First-principles data

PBEsol on r2SCAN geometries predicts that Os migration by the vacancy mechanism in HfN (space group Fm-3m) (on N's site, paired with a vacancy of N) (remark: the same calculation in r2SCAN missed its lab check) has an activation energy of diffusion at a fixed vacancy concentration of 3.16 eV.
PBE0-D3(BJ)//ωB97X-D3(BJ) gives the protolytic elimination of HF from SiF₄ + CH₃C(O)OH to form SiF₃OC(CH₃)(O) in the gas phase a reaction enthalpy at 298 K of 50.1 kJ/mol.
DFT-PBEsol predicts that Ag₃Sn (space group #59) (D0a, axes ordered b < c < a, [001] tension with all other stress components relaxed to zero) has a true tensile stress (at 11.9% tensile strain) of 5.21 GPa, a true tensile stress (at 12.5% tensile strain) of 5.30 GPa, a true tensile stress (at 13.8% tensile strain) of 5.31 GPa and a true tensile stress (at 15% tensile strain) of 5.37 GPa.
DFT (r2SCAN) gives an O atom (bonded to 2 In and 2 Ga; 3.61 Å from the defect) at an O vacancy holding one H (charge -1; as H on metal; the missing O was bonded to 1 In, 1 Ga and 1 Zn; nearest metals In at 1.7 Å, Ga at 1.8 Å, Ga at 2.7 Å, Ga at 3.1 Å and In at 3.7 Å) in amorphous oxide with a metal composition of In:Ga:Zn = 3:2:1 (remark: such values missed their lab check; a learned potential made the glass; metals trap two of the electrons, and in HSE06 such forms are almost never as stable as charge +1; includes a lasting rearrangement of the glass; the sign means little, as η is near 1) a quadrupole coupling C_Q of ¹⁷O of 2.36 MHz and a field-gradient asymmetry η of 0.94.
RPBE//rev-vdW-DF2 gives the reaction Ti(N(CH3)2)3(Cp)* → Ti(N(CH3)2)2(Cp)* + N(CH3)2* on N/Ti-terminated TiN(100) (remark: the reactant is unbound in this method, so this means little) an activation barrier from the adsorbed reactant of 1.15 eV.
DD-PBE0 on HSE06 geometries predicts that an Ag atom occupying a Si lattice site in 3C-CSi (space group #216) (3C polytype, charge 0, spin 3/2, about Td symmetry, nucleus: Si with 4 C at 1.85 to 1.89 Å, 3.12 Å from the atom with the most spin, mean of 12 alike) has a net spin on the atom (in its Voronoi cell) of 0.013 electrons.
r2SCAN molecular dynamics predicts that the recoil ejection of Ge from the surface of initially bare Ge(100), with buckled dimers (p(2×2)), then modified (added O: 3.1 per nm²) (kick along the outward normal to the Ge atom, which has 1 Ge-Ge and 3 Ge-O bonds to the surface and is outermost, 1.28 nm² cell at 0 K, one trajectory after a recoil of 4.322 eV, the departing fragment being the kicked atoms with any ligands that hung on them, less any that have broken away) (remark: may be off, as the trajectory didn't conserve energy well) has a magnetic moment within the departing fragment's atomic spheres (at 16.39 fs) of 0.00 μB, a magnetic moment within the departing fragment's atomic spheres (at 34.39 fs) of 0.00 μB, a magnetic moment within the departing fragment's atomic spheres (at 58.39 fs) of 0.00 μB, a magnetic moment within the departing fragment's atomic spheres (at 88.39 fs) of 0.00 μB, a magnetic moment within the departing fragment's atomic spheres (at 124.39 fs) of 0.00 μB and a magnetic moment within the departing fragment's atomic spheres (at 169.39 fs) of 0.00 μB.
DFT (r2SCAN) gives substitutional Co on Ni sites at the NiAl(110)/TaN(0001) interface (WC-type TaN, Ta-terminated) (on the most strongly compressed Ni site, 1.51 nm²/solute, 13:20 matched surface cells, rotated 16.1°, TaN strained by 1.5%/-0.6%) (remark: not checked against measurements; an idealized interface, with no sites tried inside the TaN) a segregation energy from a substitutional site in bulk NiAl (negative if bound) of 0.01 eV.
DFT (r2SCAN) gives the O atom (of those within 4 Å) whose 1s level changes most at interstitial H (charge -1) in amorphous oxide with a metal composition of In:Ga:Zn = 5:1:3 (remark: such values missed their lab check; a learned potential made the glass; some sites include a lasting rearrangement of the glass; most sites probably have a lower form) a size of the quadrupole coupling C_Q of ¹⁷O (mean over the 3 sites where it's bonded to 3 In and 1 Zn) of 2.20 MHz and a size of the quadrupole coupling C_Q of ¹⁷O (mean over the 3 sites where it's bonded to 1 In, 1 Ga and 2 Zn) of 2.34 MHz.
r2SCAN on HSE06 geometries gives the Ag interstitial in β-N₄Si₃ (space group #176) (charge -2, spin 1/2, about Cs symmetry, nucleus: N with 3 Si at 1.67 to 1.74 Å, 3.98 Å from the atom with the most spin) (remark: this charge is never the stable one) a quadrupole coupling eQVzz/h of ¹⁴N of -1.49 MHz and a net spin on the atom (in its Voronoi cell) of 0.011 electrons.
r2SCAN on HSE06 geometries gives a defect pair of a F atom occupying an O lattice site and a Si atom occupying a Zr lattice site in monoclinic O₂Zr (space group #14) (charge 0, spin 1/2, on the O site with 4 Zr at a mean 2.21 Å, about C1 symmetry, nucleus: Zr with 7 O at 2.05 to 2.28 Å, 3.43 Å from the atom with the most spin) (remark: this charge is never the stable one; the isotropic part is numerically unsure by about 3 MHz; the isotropic part lacks core polarization; in a test radical the isotropic part was over 25% off the all-electron value) an isotropic ⁹¹Zr hyperfine coupling a of -6.94 MHz.
DFT (r2SCAN) gives an O atom (bonded to 1 In and 3 Zn; 2.84 Å from the defect) at an O vacancy holding one H (charge +1; as H on metal; the missing O was bonded to 1 Ga and 2 Zn; nearest metals Ga at 1.8 Å, Zn at 2.1 Å, Zn at 2.8 Å, Zn at 3.2 Å and Zn at 3.3 Å) in amorphous oxide with a metal composition of In:Ga:Zn = 1:1:4 (remark: such values missed their lab check; a learned potential made the glass) a quadrupole coupling C_Q of ¹⁷O of -1.98 MHz and a field-gradient asymmetry η of 0.41.
RPBE gives Mo at the Σ3 symmetric tilt boundary with (112) boundary plane and [11̄0] tilt axis in fcc Cu (solute coverage of one atom per 0.63 nm²) (remark: only its sign in r2SCAN was checked against measurements) a Rice-Wang change in the work of separation per solute atom (negative if embrittling) (solute left where the cleavage finds it) of 0.66 eV.
optB88-vdW//rev-vdW-DF2 predicts that cyclic surface species [CH(SiI₃)CHCHCHCH] on the Si termination of Mo₅Si₃(110) (remark: the same calculation in rev-vdW-DF2 missed its lab check; some starts fell apart, so it may be short-lived) has an adsorption energy (negative if bound) of -1.89 eV and a formation energy (against HI(g), SiH4(g), CH4(g) and H2(g)) of 1.82 eV.
DD-r2SCAN gives Ge on Ga's site next to a vacancy of Ga in wurtzite GaN (space group P63mc) (net spin 3 μB at charge +1 and 2 μB at charge 0) (remark: the spin is unsure; the carrier changes its orbital on the way; from an extrapolated curve; such barriers missed their lab check, and real ones can be far lower) a classical capture barrier from the configuration-coordinate curves (hole capture at charge 0) of 0.19 eV.
hybrid DFT (HSE06) predicts that an interfacial O-vacancy–NH complex at the HfO₂/Si(001) heterojunction (a-HfO₂ region, 0.3 Å from interface 1 (top face of Si(001) facing HfO₂)) (remark: one site in one model; one charge is only metastable; the passivant doesn't stay bonded at the defect; its rebonding leaves an atom further out short of a bond; this method missed its lab check) has a transition level above valence band of Si (0/-1) of 2.68 eV.